According to HISS, Sb₆SeTe₈ in C2/m has a theoretical Eg of 0.49 eV.